According to r2SCAN, a (001) film of WSi2 (about 8 Å thick) has a work function of 4.62 eV.
At the SCAN level, a (11-20) film of WTiC2 (about 8 Å thick ({110} on the underlying cubic axes), with Hf for the outermost Ti) shows a work function of 4.05 eV.